{"formula": "nickel iron oxide Ni19FeO20", "sg": "C2/c", "case": "gap: HSE06, wavelength: 589, thickness: 500", "xc": "r2SCAN+U with independent particles and HSE06's gap", "spread in the absorption edge across light polarizations [eV]": 0.04, "α(589 nm) [per μm]": 0.00, "maximum theoretical power conversion efficiency (PCE) of a solar absorber layer 500 nm thick [%]": 1.5, "electronic contribution to the relative permittivity at the independent-particle level": 5.02, "Abbe number Vd": 18.7}
{"formula": "Ti8Ga8O27S", "sg": "P1", "case": "gap: HSE06, wavelength: 589, thickness: 500", "xc": "r2SCAN with independent particles and HSE06's gap", "spread in the absorption edge across light polarizations [eV]": 0.68, "α(589 nm) [per μm]": 0.00, "maximum theoretical power conversion efficiency (PCE) of a solar absorber layer 500 nm thick [%]": 0.0, "electronic contribution to the relative permittivity at the independent-particle level": 3.93, "Abbe number Vd": 26.6}